r2SCAN+U run on Cs2NiF6 in Fm-3m, no. 225 finished: computed E_g^dir = 3.07 eV
HSE06 run on RbYbI3 in Pnma, no. 62 finished: computed E_g^dir = 3.13 eV
r2SCAN run on NaCuF3 in P-1 finished: computed E_g^dir = 1.42 eV
r2SCAN+D4 run on ZnC2O4Cl2 in P-1, no. 2 finished: computed E_g^dir = 5.11 eV